Compound & Space group & Theory & V/N [Å³/atom] \\
\hline
LaLuSe3 & Pnma & DFT (r2SCAN) & 27.5 \\